At the r2SCAN with half a core hole level, an O atom (neighbours Ga at 1.84 Å (which has 4 O), In at 2.12 Å (4 O), In at 2.16 Å (5 O)) in amorphous InGaZnO4 generated with a cooling rate of 270 K/ps (quenched structure 7, no defects, broadening of 1 eV, energy axis shifted so the ZnO peak matches experiment) (remark: not checked against measurements; a learned potential made the glass) shows a peak cross-section of the O K-edge absorption (1st of 5 peaks) of 0.99 Mb, a peak cross-section of the O K-edge absorption (2nd of 5 peaks) of 0.96 Mb, a peak cross-section of the O K-edge absorption (3rd of 5 peaks) of 1.14 Mb, a peak cross-section of the O K-edge absorption (4th of 5 peaks) of 0.59 Mb and a peak cross-section of the O K-edge absorption (5th of 5 peaks) of 0.44 Mb.